DFT results

Q: What does DFT-PBEsol give for the (10-10) surface of Nb4Mo3Ru2 (P-3m1) (7.7 Å film)?
A: The specific surface energy is 3.0 J m⁻².